{"formula": "gas-phase reaction In(OiPr) → InH + Me2CO", "xc": "transition-state theory on CCSD(T)//ωB97M-V", "remark": "not checked against measurements; the saddle lies below the separated products", "log10 k∞ (s⁻¹) at 200 °C": -1.0, "log10 k∞ (s⁻¹) at 300 °C": 1.5}
{"formula": "the gas-phase reaction La(OMe)3 → LaH(OMe)2 + HCHO", "xc": "transition-state theory on CCSD(T)//PBE0-D3(BJ)", "remark": "not checked against measurements; the saddle lies below the separated products; a lower saddle may have been missed", "log10 k∞ (s⁻¹) at 400 °C": -2.0}